DFT results

Within LAK on r2SCAN geometries, an O atom (bonded to 1 In, 1 Ga and 1 Zn at 1.82 to 2.25 Å) in InGaZnO4 in the amorphous state (defect-free, quenched sample 5) (remark: such values missed their lab check; a learned potential made the glass) is found to have a quadrupole coupling C_Q of ¹⁷O of 3.84 MHz.